Simulation summary

Compound, Symmetry, Method, Remark, Result
Be2GeSiP4, #82, r2SCAN, signs depend on the cell's orientation, Pockels coefficient r63 -1.08 pm/V; Pockels coefficient r41 -0.98 pm/V; Pockels coefficient r51 0.03 pm/V; Pockels coefficient r13 -0.01 pm/V
BaSr3Zr4O12, #6, r2SCAN, signs depend on the cell's orientation, Pockels coefficient r33 1.21 pm/V; Pockels coefficient r11 -1.12 pm/V; Pockels coefficient r42 0.59 pm/V; Pockels coefficient r51 0.54 pm/V; Pockels coefficient r31 0.48 pm/V; Pockels coefficient r62 0.30 pm/V
W2SeS3, P-6m2, r2SCAN and r2SCAN+rVV10, signs depend on the cell's orientation, Pockels coefficient r22 -0.08 pm/V
lithium niobate-type MgTiO3, -, r2SCAN, signs depend on the cell's orientation, Pockels coefficient r33 20.3 pm/V; Pockels coefficient r51 8.40 pm/V; Pockels coefficient r13 5.52 pm/V; Pockels coefficient r22 -0.43 pm/V
In2Se3, #9, r2SCAN and r2SCAN+rVV10, signs depend on the cell's orientation, Pockels coefficient r51 2.54 pm/V; Pockels coefficient r11 2.31 pm/V; Pockels coefficient r53 -0.61 pm/V; Pockels coefficient r31 0.58 pm/V
ZnBe2Se3, #9, r2SCAN, signs depend on the cell's orientation, Pockels coefficient r42 0.32 pm/V; Pockels coefficient r13 0.30 pm/V; Pockels coefficient r31 0.07 pm/V; Pockels coefficient r53 -0.06 pm/V
Sc11Nb3O24, #1, r2SCAN, signs depend on the cell's orientation, Pockels coefficient r22 2.35 pm/V; Pockels coefficient r23 -1.76 pm/V; Pockels coefficient r32 1.70 pm/V; Pockels coefficient r12 0.98 pm/V; Pockels coefficient r33 0.96 pm/V; Pockels coefficient r43 0.94 pm/V
K2SmP2S7, C2, r2SCAN and r2SCAN+rVV10, signs depend on the cell's orientation, Pockels coefficient r22 -1.17 pm/V; Pockels coefficient r61 1.12 pm/V; Pockels coefficient r41 0.78 pm/V; Pockels coefficient r12 0.63 pm/V; Pockels coefficient r52 0.44 pm/V; Pockels coefficient r32 -0.31 pm/V
Bi6TiO8(PO4)2, #5, r2SCAN, signs depend on the cell's orientation, Pockels coefficient r22 -5.89 pm/V; Pockels coefficient r32 -5.09 pm/V; Pockels coefficient r43 -4.34 pm/V; Pockels coefficient r61 -3.78 pm/V; Pockels coefficient r12 -2.41 pm/V; Pockels coefficient r63 2.03 pm/V
Ca2LaVN4, #31, r2SCAN, signs depend on the cell's orientation, Pockels coefficient r33 -6.37 pm/V; Pockels coefficient r23 2.06 pm/V; Pockels coefficient r13 1.90 pm/V; Pockels coefficient r51 1.28 pm/V; Pockels coefficient r42 0.83 pm/V
InGeSbO6, #102, r2SCAN, signs depend on the cell's orientation, Pockels coefficient r33 0.22 pm/V; Pockels coefficient r13 -0.20 pm/V; Pockels coefficient r51 -0.15 pm/V
YAlSe3, #6, r2SCAN and r2SCAN+rVV10, signs depend on the cell's orientation, Pockels coefficient r42 -0.84 pm/V; Pockels coefficient r23 0.83 pm/V; Pockels coefficient r53 -0.30 pm/V; Pockels coefficient r62 0.26 pm/V
GaAl4Sb5, Imm2, r2SCAN and r2SCAN+rVV10, signs depend on the cell's orientation, Pockels coefficient r13 -2.47 pm/V; Pockels coefficient r51 -2.43 pm/V; Pockels coefficient r42 2.31 pm/V; Pockels coefficient r23 2.30 pm/V; Pockels coefficient r33 -0.12 pm/V
AgGeBO4, #82, r2SCAN, signs depend on the cell's orientation, Pockels coefficient r13 -1.00 pm/V; Pockels coefficient r51 -0.97 pm/V; Pockels coefficient r63 0.85 pm/V; Pockels coefficient r41 0.24 pm/V
Na2CdSnS4, #82, r2SCAN and r2SCAN+rVV10, signs depend on the cell's orientation, Pockels coefficient r41 -2.39 pm/V; Pockels coefficient r63 -2.12 pm/V; Pockels coefficient r13 0.34 pm/V; Pockels coefficient r51 0.17 pm/V
ZnInAlTeSe3, #1, r2SCAN and r2SCAN+rVV10, signs depend on the cell's orientation, Pockels coefficient r63 -4.26 pm/V; Pockels coefficient r41 -3.34 pm/V; Pockels coefficient r52 -3.34 pm/V; Pockels coefficient r23 -1.10 pm/V; Pockels coefficient r11 -1.07 pm/V; Pockels coefficient r53 -0.73 pm/V